Calculated properties

rev-vdW-DF2 run on splitting of surface-bound CH₃CH₂I into surface-bound CH₂CH₂I and H on the rhodium (111) surface already carrying 1.9 ethylcyclopentadienyl ligands per square nanometer, slab cell with a surface area of 1.57 nm² (remark: this method missed its lab check on clean surfaces' barriers; the barrier may be too high, as the path starts above the reactants' lowest state; only an estimate, as no saddle converged; a reactant or product has no intact minimum; the clean surface's cell may differ in width; further bonds break past the saddle) finished: transition-state destabilisation relative to the clean surface, both energies referenced to the gas (positive = less stable) = 1.01 eV
rev-vdW-DF2 run on reaction Ru(dmpd)2* → Ru(dmpd)* + dmpd* on Ru(0001) precovered with 7.5 NH per nm², 1.59 nm² cell, dmpd: 2,4-dimethylpentadienyl (remark: this method missed its lab check on clean surfaces' barriers; the layer has a lower arrangement that the search missed; the saddle has no imaginary mode on a rigid slab; the clean surface's value is doubtful; the clean surface was searched harder than the layer; the saddle is mainly another motion than the bond's breaking; it binds differently on the clean surface) finished: transition-state destabilisation relative to the clean surface, both energies referenced to the gas (positive = less stable) = 2.65 eV